LAK ΔSCF on r²SCAN geometries predicts that an In atom (with a share of the trapped electrons; neighbours O at 2.07, 2.14, 2.20, 2.28 and 2.43 Å; nearest metal In at 2.85 Å; 1.89 Å from the defect) at an O vacancy with one H 2.9 Å away (charge -1; as H on metal; the missing O was bonded to 3 In; the metals nearest to the vacant site are In at 1.9 Å, In at 1.9 Å, In at 2.0 Å, Zn at 2.9 Å and Ga at 3.5 Å) in amorphous InGaZnO4 (cooled at 3 K/ps) (remark: not checked against measurements; a learned potential made the glass; metals trap two of the electrons, and in HSE06 such forms are almost never as stable as charge +1; includes a lasting rearrangement of the glass; without the cell's charged background, about 0.2 eV higher per unit of positive charge) has an In 3d core-level binding energy shift relative to the In average in the defect-free film of -0.52 eV.
HSE06 ΔSCF on r²SCAN geometries predicts that an In atom (with a share of the trapped electrons; neighbours O at 2.13, 2.16, 2.22 and 2.23 Å; nearest metal Ga at 2.68 Å; 1.6 Å from the defect) at an O vacancy (charge 0; the missing O was bonded to 2 In and 1 Ga; nearest metals In at 1.6 Å, Ga at 1.6 Å, In at 2.3 Å, In at 3.2 Å and Ga at 3.5 Å) in a-InGaO (In:Ga = 3:1) (remark: not checked against measurements; a learned potential made the glass) has an In 3d core-level binding energy shift relative to the In average in the defect-free film of 0.15 eV.
LAK ΔSCF on r²SCAN geometries gives an In atom (neighbours O at 2.07, 2.17, 2.23, 2.41 and 2.45 Å; H at 1.78 Å; nearest metal Zn at 2.98 Å; 1.78 Å from the defect) at interstitial H (charge -1; as H on metal; nearest metals In at 1.8 Å, Zn at 2.7 Å, In at 2.8 Å, Zn at 2.9 Å and Zn at 2.9 Å) in a-InZnO (In:Zn = 1:5) (remark: not checked against measurements; a learned potential made the glass; usually not the lowest form at this charge; includes a lasting rearrangement of the glass; without the cell's charged background, about 0.2 eV higher per unit of positive charge) an In 3d core-level binding energy shift relative to the In average in the defect-free film of -0.12 eV.
r²SCAN ΔSCF on HSE06 geometries predicts that an In atom (bonded to 1 H at 1.80 Å and 4 O at 2.11 to 2.17 Å; bonded to the added H; 1.8 Å into the amorphous InGaZn4O7 from the interface) at an O vacancy with added 2 H (charge +2; 1.4 Å into the amorphous InGaZn4O7 from the interface) in a stack of amorphous HfO2 on amorphous InGaZn4O7 (remark: atoms' shifts narrowly missed their lab check; one small model of the interface; includes a wider rearrangement of the stack; atoms move off their sites) has a defect-induced shift in the In 3d binding energy of the same atom of 0.03 eV.
PBEsol ΔSCF on HSE06 geometries predicts that an In atom (bonded to 5 O at 2.11 to 2.38 Å; 4.4 Å from the defect's centre; 0.7 Å into the amorphous Al2O3 from the interface) at an O vacancy with added H (charge +3; 3.4 Å into the amorphous Al2O3 from the interface) in a stack of amorphous Al2O3 on amorphous InGaZnO4 (remark: atoms' shifts narrowly missed their lab check; one small model of the interface; includes a wider rearrangement of the stack; atoms move off their sites; the passivant doesn't stay bonded at the defect; the band offset between the layers probably has the wrong sign) has an E_B − ⟨E_B⟩ for In 3d (average taken inside the amorphous InGaZnO4 without the defect) of 0.82 eV, an In 3d core-level shift in the initial-state approximation, relative to the average for atoms inside the amorphous InGaZnO4 in the absence of the defect of 0.65 eV and a core-hole relaxation contribution to the In 3d chemical shift vs. the defect-free a-InGaZnO4 interior average of 0.17 eV.
HSE06 ΔSCF on r²SCAN geometries predicts that gallium-site indium next to gallium-site zinc (In_Ga–Zn_Ga) in β-gallium oxide (charge -1, on the Ga site with 6 O at 1.94 to 2.07 Å, atom: In with 6 O at 2.09 to 2.21 Å, part of the defect) (remark: such values missed their lab check, which had only other elements) has an In 3d XPS chemical shift vs. In on the Ga site (q = 0) of -0.46 eV.
r²SCAN ΔSCF gives an In atom (neighbours O at 2.08, 2.09, 2.11, 2.19 and 2.21 Å; nearest metal Zn at 2.94 Å) in non-crystalline In–Ga–Zn oxide with [In]:[Ga]:[Zn] = 2:1:3 (quenched sample no. 7, free of defects) (remark: not checked against measurements; a learned potential made the glass) an In 3d core-level binding energy shift relative to the In average in the defect-free film of -0.33 eV.
LAK ΔSCF on r²SCAN geometries gives an In atom (with a share of the trapped electrons; neighbours O at 2.10, 2.12, 2.15 and 2.24 Å; nearest metal Ga at 2.62 Å; 5.06 Å from the defect) at interstitial H (charge -1; as a hydroxyl; nearest metals In at 2.5 Å, Ga at 2.6 Å, Ga at 2.6 Å, In at 3.0 Å and Ga at 3.2 Å) in a-InGaO (In:Ga = 1:5) (remark: not checked against measurements; a learned potential made the glass; metals trap two of the electrons, and in HSE06 such forms are almost never as stable as charge +1; without the cell's charged background, about 0.2 eV higher per unit of positive charge) an In 3d core-level binding energy shift relative to the In average in the defect-free film of -0.68 eV.